Computed values

binary-encounter-Bethe (BEB) theory on Hartree-Fock orbitals with an ωB97M-V threshold predicts that gaseous In(Me-amd) (name: (N,N'-dimethylacetamidinato)indium) (remark: not checked against measurements) has a total cross section for ionization by electron impact at 8 eV of 0.293 Å², a total cross section for ionization by electron impact at 10 eV of 1.38 Å² and a total cross section for ionization by electron impact at 12 eV of 2.35 Å². r2SCAN-D4//ωB97X-D3(BJ) gives the CuI···SiF$_{2}$ reactant complex on the gas-phase insertion pathway to Cu(SiF$_{2}$I) (singlet spin state) (remark: not checked against measurements) an enthalpy change from the free reactants at 298 K of -171.2 kJ mol⁻¹.